Computed values

diamond cubic Si in Fd-3m, Al on Si's site next to B on Si's site
functional: HSE06 hybrid DFT
transition level ε(0/-) measured from the VBM: 0.09 eV
transition level ε(0/-) measured down from the CBM: 1.06 eV

YAuAl in No. 187, 197Au nuclear gamma resonance (NGR) spectrum
functional: r2SCAN meta-GGA
Au quadrupole splitting: 4.64 mm/s
main component V_zz of the EFG tensor at Au: 43.8 ×10²¹ V/m²
Au-site field-gradient asymmetry parameter: 0.00

amorphous HfO2, interstitial Ag, mean over sites
functional: HSE06 hybrid DFT
remark: this method failed its lab check; a learned potential made the glass; the carrier often lies away from the defect
transition level ε(3+/2+) measured from the VBM: 1.75 eV
transition level ε(3+/2+) measured down from the CBM: 3.86 eV
transition level ε(3+/+) measured from the VBM: 1.27 eV
transition level ε(3+/+) measured down from the CBM: 4.35 eV

monoclinic SrNb2O6, interstitial Sr (Sr_i)
functional: r2SCAN with HSE06 band edges
remark: further charges may be stable
transition level ε(2+/+) measured down from the CBM: 0.37 eV

WCrCo2 in No. 123
functional: r2SCAN with spin–orbit coupling
m_orb(Cr) for M ∥ a: -0.016 μB

Y3Zn2In in No. 123
functional: r2SCAN meta-GGA
formation energy from the elements: -0.47 eV atom⁻¹

SrBi6V4O20 in No. 2, electron transport
functional: r2SCAN with spin–orbit coupling
remark: The electrons are so heavy that they may hop rather than move in bands, which the calculation assumes
(S²σ/τ)_max at T = 600 K: 5.0 ×10¹⁰ W/(m K² s)
(S²σ/τ)_max at T = 900 K: 5.2 ×10¹⁰ W/(m K² s)

VNi6Ir2 in No. 12, 193Ir nuclear gamma resonance (NGR) spectrum
functional: r2SCAN meta-GGA
Ir quadrupole splitting: -1.48 mm/s
main component V_zz of the EFG tensor at Ir: -9.40 ×10²¹ V/m²
Ir-site field-gradient asymmetry parameter: 0.33

BaTi5O11 in No. 14, Ti-site Nb (Nb_Ti), Wyckoff site 4e at 0.48, 0.51, 0.73, growth conditions giving the lowest defect formation energy
functional: r2SCAN with HSE06 band edges
remark: further charges may be stable
defect formation enthalpy with the Fermi energy at midgap: -1.43 eV

Ti5FeIr6 in No. 71
functional: r2SCAN with spin–orbit coupling
Fe orbital magnetic moment (spin quantization axis along b): 0.057 μB

amorphous Ta2O5, interstitial Ag
functional: HSE06 hybrid DFT
remark: this method missed its lab check; a learned potential made the glass; only 2 of 6 sites gave a value
SD of vertical charge transition level from E_VBM across defect sites (q: 0 → +1): 0.09 eV
SD of vertical charge transition level from E_VBM across defect sites (q: 0 → -1): 0.28 eV
SD of vertical charge transition level from E_VBM across defect sites (q: -1 → 0): 0.69 eV

Ca5Si2Bi2 in Cmce
functional: r2SCAN+rVV10
NN Si–Si separation: 2.37 Å
Ca–Si nearest-neighbor distance: 3.14 Å
Ca–Bi nearest-neighbor distance: 3.19 Å

K2ScSbTe4 in No. 10
functional: r2SCAN+rVV10 shifted to the HSE06 gap
computed onset–gap separation (E_onset − E_gap): 0.09 eV
direct absorption coefficient at 589 nm: 25 per μm

Ag2FeSn3Se8 in No. 166
functional: r2SCAN meta-GGA
average Bader volume of Ag: 23.8 Å^3
average Bader volume of Fe: 12.0 Å^3
average Bader volume of Sn: 17.7 Å^3
average Bader volume of Se: 29.9 Å^3

Ca3Pt2Sn4 in No. 12
functional: r2SCAN meta-GGA
main component V_zz of the EFG tensor at Pt: 16.3 ×10²¹ V/m²
Pt-site field-gradient asymmetry parameter: 0.15

LiAcIr2Ga2 in No. 164, 193Ir nuclear gamma resonance (NGR) spectrum
functional: r2SCAN meta-GGA
Ir quadrupole splitting: 1.35 mm/s
main component V_zz of the EFG tensor at Ir: 8.77 ×10²¹ V/m²
Ir-site field-gradient asymmetry parameter: 0.00

MnNi2Rh3 in No. 65
functional: r2SCAN with spin–orbit coupling
magnetocrystalline anisotropy energy per unit volume: 0.33 MJ/m³
magneto-crystalline anisotropy energy E_MCA: 0.052 meV per magnetic atom

CdMoTeO6 in P-421m
functional: r2SCAN+rVV10 and r2SCAN
polaron-renormalized electron effective mass: 6.4 mₑ

IrCuGaAl in No. 67
functional: r2SCAN meta-GGA
main component V_zz of the EFG tensor at Ir: -2.48 ×10²¹ V/m²
Ir-site field-gradient asymmetry parameter: 0.16
Ir quadrupolar coupling magnitude: 48.9 MHz
highest NQR transition frequency for Ir: 24.6 MHz

Hf3VPd12 in No. 123
functional: r2SCAN with spin–orbit coupling
orbital moment per V atom (M ∥ c): -0.014 μB
m_orb(V) for M ∥ a: -0.011 μB

Co5Zn in No. 189
functional: r2SCAN with spin–orbit coupling
μ₀H_a: 2.7 T

Ta2FeRu5B2 in No. 127
functional: r2SCAN with spin–orbit coupling
m_orb(Fe) for M ∥ a: 0.058 μB

La3CuGeS7 in P63
functional: r2SCAN with spin–orbit coupling
S_undoped(900 K) with DOS scattering: -1024 μV K⁻¹

La2IrSn3 in No. 8
functional: r2SCAN meta-GGA
main component V_zz of the EFG tensor at Ir: -11.1 ×10²¹ V/m²
Ir-site field-gradient asymmetry parameter: 0.97
Ir quadrupolar coupling magnitude: 218 MHz
highest NQR transition frequency for Ir: 125 MHz

CdO in No. 156
functional: HSE06 with spin–orbit coupling
S_undoped(600 K) with DOS scattering: -850 μV K⁻¹
S_undoped(900 K) with DOS scattering: -553 μV K⁻¹

Ca3Fe2O5Cl2 in I4/mmm
functional: r2SCAN with spin–orbit coupling
magnetocrystalline anisotropy energy per unit volume: -0.31 MJ/m³
magneto-crystalline anisotropy energy E_MCA: -0.16 meV per magnetic atom

Ag2Au2Sn in No. 127
functional: r2SCAN meta-GGA
main component V_zz of the EFG tensor at Au: -7.75 ×10²¹ V/m²
Au-site field-gradient asymmetry parameter: 0.82
Au quadrupolar coupling magnitude: 102 MHz
highest NQR transition frequency for Au: 56.7 MHz

BaFe(AsO4)2 in C2/m
functional: r2SCAN with spin–orbit coupling
magnetocrystalline anisotropy energy per unit volume: 0.045 MJ/m³
magneto-crystalline anisotropy energy E_MCA: 0.047 meV per magnetic atom

CrSO4·3H2O in No. 9
functional: r2SCAN+U
u_rms(S) along a at 298 K: 0.110 Å
rms vibrational amplitude of S in the b direction at 298 K: 0.104 Å
rms thermal displacement of S atoms parallel to c at 298 K: 0.093 Å
u_rms(O) along a at 298 K: 0.144 Å
rms vibrational amplitude of O in the b direction at 298 K: 0.147 Å
rms thermal displacement of O atoms parallel to c at 298 K: 0.124 Å

MgOs3B4 in Cmcm, holes
functional: HSE06 with spin–orbit coupling
600 K Seebeck coefficient when doped to 1e+18 carriers per cubic centimeter: -2 μV K⁻¹
600 K Seebeck coefficient when doped to 1e+19 carriers per cubic centimeter: -2 μV K⁻¹
600 K Seebeck coefficient when doped to 1e+20 carriers per cubic centimeter: -2 μV K⁻¹
600 K Seebeck coefficient when doped to 1e+21 carriers per cubic centimeter: -8 μV K⁻¹

SrRhSbO6 in No. 149
functional: r2SCAN shifted to the HSE06 gap
real part of the complex refractive index at 589 nm: 1.34

chalcopyrite AgGaS2, interstitial Ga (Ga_i), defect formation energy minimized over growth conditions
functional: r2SCAN with HSE06 band edges
remark: further charges may be stable
defect formation energy ΔH_D,q (q = +3, E_F = E_V): -0.53 eV
defect formation energy ΔH_D,q (q = +2, E_F = E_V): 0.64 eV